| compound | system | method | remark | result |
|---|---|---|---|---|
| a-InGaZnO (In:Ga:Zn = 1:1:2) | H on metal at interstitial H (charge -1) | HSE06 on r2SCAN geometries | such values missed their lab check, which had only other elements; a learned potential made the glass; some sites include a lasting rearrangement of the glass; most sites probably have a lower form | arithmetic mean of the ²H C_Q magnitudes at 21 sites 0.064 MHz; smallest ²H NMR quadrupolar coupling magnitude C_Q in a set of 21 sites 0.033 MHz; ²H quadrupole coupling e²qQ/h (C_Q), largest magnitude among 21 sites 0.110 MHz; spread (1 s.d.) in the absolute value of the nuclear quadrupole coupling constant C_Q of ²H among 21 sites 0.021 MHz; size of the quadrupole coupling C_Q of ²H (mean over the 4 sites where it's bonded to 1 Ga and 1 Zn) 0.074 MHz; size of the quadrupole coupling C_Q of ²H (mean over the 8 sites where it's bonded to 1 In and 1 Zn) 0.063 MHz |
| non-crystalline In-Zn oxide of metal composition In:Zn = 1:3 | hydroxyl's H at interstitial H (charge -1; with two electrons trapped on metals) | HSE06 on r2SCAN geometries | such values missed their lab check, which had only other elements; a learned potential made the glass; most sites may ionize in a larger cell; some sites include a lasting rearrangement of the glass; most sites are probably less stable than at charge +1 | arithmetic mean of the ²H C_Q magnitudes at 16 sites 0.219 MHz; smallest ²H NMR quadrupolar coupling magnitude C_Q in a set of 16 sites 0.091 MHz; ²H quadrupole coupling e²qQ/h (C_Q), largest magnitude among 16 sites 0.296 MHz; spread (1 s.d.) in the absolute value of the nuclear quadrupole coupling constant C_Q of ²H among 16 sites 0.058 MHz; magnitude of the ²H NQCC C_Q, 8-site average for O–H groups bound through O to 1 In and 2 Zn 0.219 MHz; size of the quadrupole coupling C_Q of ²H (mean over the 3 sites where its O is bonded to 3 Zn) 0.211 MHz |